Crystal  System  Functional  Remark  Result
Si(111) with one H on each top Si atom  etch step (*Si)2SiBr2 + Br2(g) → (*Si)SiBr3 + *SiBr (Br2 breaking the Si-Si back bond; once the site has reacted with 1 HBr), surface unit cell of 1.15 nm²  ωB97M-V//r2SCAN+rVV10  not checked against measurements  E_ads of the reactant prior to reaction (more negative = stronger binding) -0.22 eV; reaction energy relative to the separated reactants, at the most favorable site found -1.12 eV
hydroxylated (101) face of α-cristobalite (SiO2) bearing 4.9 Q³ silanols per nm²  etch step (*O)3Ti(OH) + HF(g) → (*O)3TiF + H2O(g) (HF replacing OH; Ti in place of the reacting Si atom), 1.63 nm² supercell  rev-vdW-DF2//r2SCAN+rVV10  not checked against measurements; a lower adsorbed state, with the proton already passed, may exist  E_ads = E(surface + reactant) − E(surface) − E(reactant) -0.62 eV
Cl-covered Si0.5Ge0.5(001)-2×1, strained to the lattice of Si (−2.0%)  reaction SiH4(g) + Cl* → H* + SiH3Cl(g) (exchange with a surface group; the two bonds swap partners) at a surface Si atom, 2.36 nm² cell  RPBE//r2SCAN+rVV10  not checked against measurements; one random arrangement of the alloy  adsorption energy before reaction, E(adsorbed) − E(separated) 0.08 eV; reaction energy ΔE, separated reactants → separated products -0.19 eV; ΔE_rxn from the separated reactants to the adsorbed products, prior to desorption 0.67 eV; desorption energy of the gaseous product -0.86 eV